Simulation summary

trigonal AuNiBi2 (P-3m1, #164), neutral Au on the Ni site (AuNi), vs. pure elements, 36 atoms/cell by mBEEF (remark: doubtful: it includes the strain energy of another functional's geometry) → defect formation energy -0.18 eV
tetragonal Ca2AgCu4As3 (P-4m2, #115), neutral Cu on the As site (CuAs) (4-fold site), supercell size: 30 atoms by AM05 → density of states within about 0.4 eV of the Fermi level 0.301 states/eV per atom
orthorhombic Ag6NiRh2Au3 (Cmmm, #65) by r2SCAN → energy of formation 0.14 eV/atom
CeCuOTe (P4/nmm), (100) surface, 6.0 Å film by r2SCAN → electron affinity 2.48 eV
tetragonal ordered In0.5Al0.5Bi(110) surface (I-42d, #122), film thickness 7.0 Å by HSE06 → ionization energy 4.59 eV
rhombohedral Al3B2N5 (R3m, #160), neutral N vacancy (VN) (site 5 of 5), supercell size: 40 atoms by PBEsol (remark: doubtful: the moment doesn't fit the electron count, so bands are partly filled on this k-mesh) → net spin moment of the cell 0.875 μB, largest spin moment on one atom 0.046 μB
hexagonal Y3NiGa3Si2(10-10) surface (P-62m, #189), film thickness 11.8 Å by PBEsol → surface energy 1.23 J/m2
tetragonal YSc4(110) surface (I4/mmm, #139), film thickness 4.7 Å by HSE06 → work function 2.60 eV
HfNb2Zr3GeSi2 (Amm2) by r2SCAN → energy of formation -0.59 eV/atom
tetragonal TiMnCu4Ga2 (P4/mmm, #123) by r2SCAN → net moment 0.54 μB/atom
monoclinic ordered Hf0.25Zr1.75O (Cm, #8) by r2SCAN → density 7.715 g/cm³, mean distance to the nearest neighbour 2.279 Å, lattice constant a 10.31 Å, lattice constant b 6.415 Å, lattice constant c 7.701 Å, β of the conventional cell 131.8 °
epsilon-InSe, Ir-on-In substitution (IrIn) (site 2 of 2), site fraction 1/16 by HSE06+D3(BJ) → calculated gap between filled and empty levels 0.000 eV